{"formula": "CaAl2SiO6", "sg": "C2", "xc": "DFT-r2SCAN", "Si–O nearest-neighbor distance [Å]": 1.62, "Al–O nearest-neighbor distance [Å]": 1.72, "Ca–O nearest-neighbor distance [Å]": 2.37}
{"formula": "triclinic K₂AgPbF₈", "sg": "P1̄, no. 2", "xc": "DFT-r2SCAN", "Ag–F nearest-neighbor distance [Å]": 2.00, "Pb–F nearest-neighbor distance [Å]": 2.05, "K–F nearest-neighbor distance [Å]": 2.56}